Calculated properties

Crystal	Symmetry	System	Theory	Result
Zr2MoB6	P6/mmm	(10-10) facet, 4.6 Å thick film	r²SCAN	density of states within about 0.2 eV of the Fermi level 0.438 states/eV per atom
Sr5Sn2	-	thin (001)-oriented layer, ca. 8 Å thick, outermost tin exchanged for indium	GGA-PBEsol	density of states within about 0.2 eV of the Fermi level 0.993 states/eV per atom
CoNiCu2	R-3m	-	r²SCAN	density of states within about 0.2 eV of the Fermi level 0.595 states/eV per atom; mean Fermi velocity 4.452 10⁵ m/s; spin polarisation near the Fermi level -40.27 %; largest spin moment on one atom 1.869 μB
Sc3PdGa2	P4/mmm	(101) facet, 6.3 Å thick film	r²SCAN	density of states within about 0.2 eV of the Fermi level 0.819 states/eV per atom
BaSrPd2P2	P-3m1	(11-20) surface, 8.3 Å film	mBEEF	density of states within about 0.2 eV of the Fermi level 0.609 states/eV per atom
NbAu	P4/mmm	(110) facet, 12.0 Å thick film	r²SCAN	density of states within about 0.2 eV of the Fermi level 0.854 states/eV per atom
Cs2TcBr6	Fm-3m	-	SCAN+rVV10	density of states within about 0.2 eV of the Fermi level 1.515 states/eV per atom
Zr2BN	Cmcm	(001) surface, 9.5 Å film	HSE	density of states within about 0.2 eV of the Fermi level 0.332 states/eV per atom
Ta4CN	C2/m	-	r2SCAN+D3(BJ)	density of states within about 0.2 eV of the Fermi level 0.378 states/eV per atom
Ir4CoAl5	P4/mmm	-	BEEF-vdW	density of states within about 0.2 eV of the Fermi level 0.217 states/eV per atom; spin polarisation near the Fermi level 16.91 %; largest spin moment on one atom 0.523 μB
Mg3Y4Bi	R-3m	-	r²SCAN	density of states within about 0.2 eV of the Fermi level 0.700 states/eV per atom
SrRu2Ge2	I4/mmm	(101) facet, 7.9 Å thick film	OFR2	density of states within about 0.2 eV of the Fermi level 0.746 states/eV per atom
VNi2Ge	P2_1/m	(010) facet, 3.8 Å thick film	r²SCAN	density of states within about 0.2 eV of the Fermi level 1.126 states/eV per atom
Y4Ga2N	I4/mmm	-	HSE	density of states within about 0.2 eV of the Fermi level 0.393 states/eV per atom
CaCuBi	P-62m	(10-10) facet, 18.6 Å thick film	vdW-DF3-opt1	density of states within about 0.2 eV of the Fermi level 0.074 states/eV per atom
Mg3Ir2Ag	P4/mmm	(110) facet, 6.7 Å thick film	HSE	density of states within about 0.2 eV of the Fermi level 0.459 states/eV per atom